{"formula": "BaGaAlTe4", "case": "(100) film, about 8 Å thick (on the ordered crystal's own axes), with S for the outermost Te", "xc": "LDA", "electron affinity [eV]": 3.56}